klockmannite copper monoselenide, after r2SCAN structural relaxation / r2SCAN + spin-orbit coupling + Boltzmann transport with a constant relaxation time (remark: the same calculation in r2SCAN missed its lab check on Hall coefficients for a constant mean free path; so anisotropic that a polycrystal's value can lie far from the mean) / ordinary Hall effect (OHE) coefficient in a weak a-axis magnetic field at 295 K (negative for electrons): 3.99 ×10⁻¹⁰ m³/C / initial slope dρ_H/dB of the ordinary Hall resistivity at 295 K for B ∥ c (negative if electron-like): 7.70 ×10⁻¹⁰ m³/C / directional mean of the ordinary Hall coefficient for ωcτ ≪ 1 at 295 K (RH < 0 for electrons): 5.22 ×10⁻¹⁰ m³/C
Al2BaSi2 (I4/mmm, no. 139), after r2SCAN structural relaxation / PBEsol + Boltzmann transport with a constant relaxation time (remark: the same calculation in r2SCAN missed its lab check on Hall coefficients for a constant mean free path; a component's sign depends on the scattering that is assumed) / ordinary Hall effect (OHE) coefficient in a weak a-axis magnetic field at 295 K (negative for electrons): 0.559 ×10⁻¹⁰ m³/C / initial slope dρ_H/dB of the ordinary Hall resistivity at 295 K for B ∥ c (negative if electron-like): 2.40 ×10⁻¹⁰ m³/C / directional mean of the ordinary Hall coefficient for ωcτ ≪ 1 at 295 K (RH < 0 for electrons): 1.17 ×10⁻¹⁰ m³/C
In6Au4K (P-6m2, no. 187), after r2SCAN structural relaxation / r2SCAN + spin-orbit coupling + Boltzmann transport with a constant relaxation time (remark: the same calculation in r2SCAN missed its lab check on Hall coefficients for a constant mean free path) / ordinary Hall effect (OHE) coefficient in a weak a-axis magnetic field at 295 K (negative for electrons): 1.62 ×10⁻¹⁰ m³/C / initial slope dρ_H/dB of the ordinary Hall resistivity at 295 K for B ∥ c (negative if electron-like): 7.37 ×10⁻¹⁰ m³/C / directional mean of the ordinary Hall coefficient for ωcτ ≪ 1 at 295 K (RH < 0 for electrons): 3.53 ×10⁻¹⁰ m³/C
La7Pt3 (P63mc), r2SCAN structure / PBEsol + Boltzmann transport with a constant relaxation time (remark: the same calculation in r2SCAN missed its lab check on Hall coefficients for a constant mean free path; the mean Hall coefficient's sign depends on the scattering that is assumed) / ordinary Hall effect (OHE) coefficient in a weak a-axis magnetic field at 295 K (negative for electrons): 6.13 ×10⁻¹⁰ m³/C / initial slope dρ_H/dB of the ordinary Hall resistivity at 295 K for B ∥ c (negative if electron-like): -10.2 ×10⁻¹⁰ m³/C / directional mean of the ordinary Hall coefficient for ωcτ ≪ 1 at 295 K (RH < 0 for electrons): 0.690 ×10⁻¹⁰ m³/C
SnAgSc (P-62m, no. 189), after r2SCAN structural relaxation / LAK + Boltzmann transport with a constant relaxation time (remark: the same calculation in r2SCAN missed its lab check on Hall coefficients for a constant mean free path; so anisotropic that a polycrystal's value can lie far from the mean) / ordinary Hall effect (OHE) coefficient in a weak a-axis magnetic field at 295 K (negative for electrons): -12.6 ×10⁻¹⁰ m³/C / initial slope dρ_H/dB of the ordinary Hall resistivity at 295 K for B ∥ c (negative if electron-like): 63.8 ×10⁻¹⁰ m³/C / directional mean of the ordinary Hall coefficient for ωcτ ≪ 1 at 295 K (RH < 0 for electrons): 12.9 ×10⁻¹⁰ m³/C
LaPt2B (P6222), r2SCAN structure / r2SCAN + spin-orbit coupling + Boltzmann transport with a constant relaxation time (remark: the same calculation in r2SCAN missed its lab check on Hall coefficients for a constant mean free path; a component's sign depends on the scattering that is assumed) / ordinary Hall effect (OHE) coefficient in a weak a-axis magnetic field at 295 K (negative for electrons): -2.08 ×10⁻¹⁰ m³/C / initial slope dρ_H/dB of the ordinary Hall resistivity at 295 K for B ∥ c (negative if electron-like): -26.7 ×10⁻¹⁰ m³/C / directional mean of the ordinary Hall coefficient for ωcτ ≪ 1 at 295 K (RH < 0 for electrons): -10.3 ×10⁻¹⁰ m³/C
delta′-NbN (P63/mmc), r2SCAN structure / LAK + Boltzmann transport with a constant relaxation time (remark: the same calculation in r2SCAN missed its lab check on Hall coefficients for a constant mean free path; a component's sign depends on the scattering that is assumed) / ordinary Hall effect (OHE) coefficient in a weak a-axis magnetic field at 295 K (negative for electrons): 3.54 ×10⁻¹⁰ m³/C / initial slope dρ_H/dB of the ordinary Hall resistivity at 295 K for B ∥ c (negative if electron-like): 2.48 ×10⁻¹⁰ m³/C / directional mean of the ordinary Hall coefficient for ωcτ ≪ 1 at 295 K (RH < 0 for electrons): 3.19 ×10⁻¹⁰ m³/C
4H-Ag (P63/mmc), r2SCAN structure / r2SCAN + spin-orbit coupling + Boltzmann transport with a constant relaxation time (remark: the same calculation in r2SCAN missed its lab check on Hall coefficients for a constant mean free path) / ordinary Hall effect (OHE) coefficient in a weak a-axis magnetic field at 295 K (negative for electrons): -1.08 ×10⁻¹⁰ m³/C / initial slope dρ_H/dB of the ordinary Hall resistivity at 295 K for B ∥ c (negative if electron-like): -0.793 ×10⁻¹⁰ m³/C / directional mean of the ordinary Hall coefficient for ωcτ ≪ 1 at 295 K (RH < 0 for electrons): -0.983 ×10⁻¹⁰ m³/C
HfNi4As2 (P42/mnm), r2SCAN structure / LAK + Boltzmann transport with a constant relaxation time (remark: the same calculation in r2SCAN missed its lab check on Hall coefficients for a constant mean free path) / ordinary Hall effect (OHE) coefficient in a weak a-axis magnetic field at 295 K (negative for electrons): 1.08 ×10⁻¹⁰ m³/C / initial slope dρ_H/dB of the ordinary Hall resistivity at 295 K for B ∥ c (negative if electron-like): 2.80 ×10⁻¹⁰ m³/C / directional mean of the ordinary Hall coefficient for ωcτ ≪ 1 at 295 K (RH < 0 for electrons): 1.66 ×10⁻¹⁰ m³/C
Ca3Ag8 (Im-3m), r2SCAN structure / PBEsol + Boltzmann transport with a constant mean free path (remark: the same calculation in r2SCAN missed its lab check) / ordinary low-field Hall coefficient RH at 295 K (negative for electrons): -4.19 ×10⁻¹⁰ m³/C
Ni12CaB6 (R-3m, no. 166), after r2SCAN structural relaxation / r2SCAN + Boltzmann transport with a constant mean free path (remark: this method missed its lab check; the bands' parts of the mean Hall coefficient nearly cancel, so unequal scattering could change even its sign) / ordinary Hall effect (OHE) coefficient in a weak a-axis magnetic field at 295 K (negative for electrons): -0.974 ×10⁻¹⁰ m³/C / initial slope dρ_H/dB of the ordinary Hall resistivity at 295 K for B ∥ c (negative if electron-like): 0.339 ×10⁻¹⁰ m³/C / directional mean of the ordinary Hall coefficient for ωcτ ≪ 1 at 295 K (RH < 0 for electrons): -0.536 ×10⁻¹⁰ m³/C
pyrite-type PtSb2 (Pa-3), r2SCAN structure / PBEsol + Boltzmann transport with a constant mean free path (remark: the same calculation in r2SCAN missed its lab check; it has a gap, or nearly one, in some functional, so may be no metal; the mean Hall coefficient's sign depends on the scattering that is assumed) / ordinary low-field Hall coefficient RH at 295 K (negative for electrons): 85.6 ×10⁻¹⁰ m³/C